DFT results

monoclinic La2O4 (C2/m, no. 12) was studied in r2SCAN, where its ion-clamped dielectric constant equals 4.18, its ionic dielectric constant equals 11.8, its optical refractive index equals 2.04, its double refraction equals 0.094, its electronic zero-frequency reflectivity R(0) equals 0.118 and its electronic polarizability volume equals 11.2 Å³ per formula unit.
nevskite (BiSe) (P-3m1, no. 164) was studied in r2SCAN with spin–orbit coupling (remark: The undoped crystal's own electrons and holes change the coefficient by 10 μV/K or more up to 10²⁰ per cm³ at 300 K, up to 10²⁰ at 600 K and up to 10²¹ at 900 K, and the second set's often at heavier doping and lower temperature too. Those values, of which some even have their sign reversed, hang on the overlap, and on giving electrons and holes the same relaxation time. r2SCAN can close a real gap. HSE06 gives these bands no gap), where its undoped Seebeck coefficient at 300 K in the density-of-states scattering model equals -43 μV K⁻¹, its undoped Seebeck coefficient at 600 K in the density-of-states scattering model equals -59 μV K⁻¹ and its undoped Seebeck coefficient at 900 K in the density-of-states scattering model equals -51 μV K⁻¹.